Computed values

Compound & Space group & Case & Functional & Remark & Enthalpy of formation [eV atom⁻¹] & observed \\
\hline
MgY2SnO6 & P-6m2 & - & MACE-MPA-0 (machine-learned potential) & - & -2.85 & - \\
CdScSbS & R3m & - & r2SCAN & - & -0.78 & - \\
Sn2S & P63/mmc & - & PET-MAD-S 1.6 (machine-learned potential) & - & -0.02 & - \\
CsHgTlCl6 & P312 & - & PET-OMAD-S (machine-learned potential) & - & -1.02 & - \\
Sn3Sc2Se6 & P-31m & - & MACE-MPA-0 (machine-learned potential) & - & -0.96 & - \\
Sr6Ga2O & Fm-3m & - & r2SCAN+rVV10 & - & -0.79 & - \\
Rh2Pt3 & R-3m & - & r2SCAN & - & -0.01 & - \\
Nb8Ru & I4/mmm & - & SG4 & doubtful: it includes the strain energy of another functional's geometry & -0.11 & - \\
KRb5Ag2Br4 & C2/m & - & r2SCAN & - & -1.31 & - \\
Sn3NO4F3 & R3 & - & SevenNet-l3i5 (machine-learned potential) & - & -1.35 & - \\
Nb6Zn7 & R-3m & - & optB88-vdW & doubtful: it includes the strain energy of another functional's geometry & -0.12 & - \\
V2Ti2O7 & Fd-3m & - & HSE06 & - & -2.85 & - \\
Lu3ScO6 & R-3 & - & r2SCAN & - & -3.89 & - \\
Zn3HfRh8 & P3m1 & - & r2SCAN & - & -0.18 & - \\
InCdGaF6 & P312 & - & PBEsol & - & -2.24 & - \\
In2Sb2B3N7 & Imm2 & - & optB88-vdW & doubtful: it includes the strain energy of another functional's geometry & 0.02 & - \\
K2NbCl2Br4 & C2/m & - & PBEsol & - & -1.49 & - \\
Mg2Cu3Si & R-3m & - & PBEsol & - & -0.24 & - \\
Nb10Ga7 & P-31m & - & r2SCAN & - & -0.40 & - \\
Ru2CoAl3 & P4/mmm & - & PBEsol & - & -0.62 & - \\
BiAlO3 & P21/m & - & PBEsol & - & -2.14 & - \\
CsKHgPb & Ama2 & - & PET-OMat-S (machine-learned potential) & - & -0.23 & - \\
RuCoCu2Al6 & P3m1 & - & r2SCAN & - & -0.42 & - \\
GdAg2Zn & C2/c & - & PET-OMat-S (machine-learned potential) & - & -0.27 & - \\
ordered PbS0.25Se0.5Te0.25 & Imma & 46% unlike-species pairs, Imma ordering & HSE06 & - & -0.54 & - \\
FeAu2In & Pmmm & - & LDA & - & 0.08 & - \\
MnCo7 & P-6m2 & - & r2SCAN & doubtful & 0.04 & - \\
YPd & Pm-3m & - & mBEEF & - & -0.99 & YPd (phase not stated): formation enthalpy -190 kJ/mol (298 K, high temperature calorimetry) \\
La3SnN2 & I4/mmm & - & PBEsol & - & -1.16 & - \\
SrGeBr6 & Fm-3m & - & PBEsol & - & -1.04 & - \\
InBiSe2 & C2/c & - & HSE06 & doubtful: it includes the strain energy of another functional's geometry & -0.37 & - \\
sodium pyrosilicate & C2/m & - & r2SCAN+rVV10 & doubtful: it includes the strain energy of another functional's geometry & -2.33 & Na6Si2O7 (phase not stated): formation enthalpy -3583 kJ/mol (298 K) \\